DFT results

When ordered Mg2Ge0.5Si0.5O4 (space group #12) is calculated with MACE-MPA-0 (machine-learned potential), the bulk elastic modulus is 146 GPa.